DFT results

GaN:Bi (P63mc, [Bi] = 1.2×10²¹ cm⁻³, 2.78% of N sites) (periodic dopants in the neutral charge state, lattice vectors of the r2SCAN-relaxed undoped host, spin-orbit effects omitted) was studied in r2SCAN (remark: not checked against measurements), where its host-band free-carrier density normalised to the dopant density equals 0.00.